[DD-PBE0 on HSE06 geometries] m-ZrO2, Zr-site vanadium, charge +2, spin 1/2, about C1 symmetry, nucleus: Zr with 7 O at 2.03 to 2.23 Å, 2.22 Å from the atom with the most spin (remark: hardly checked against measurements for such a metal; a lower, rearranged state exists; the isotropic part lacks core polarization): Zr-91 spin-dipolar hyperfine constant A_dip (A∥ = A_iso + 2A_dip) = -0.46 MHz
[ωB97M-V//r2SCAN+rVV10] InF3(01-12), reaction In(OH)* + 2 F* → In vacancy + InF2(OH)(g) at a top In atom (originally bonded to 6 F), 1.17 nm² cell (remark: not checked against measurements): etch product desorption energy = 5.06 eV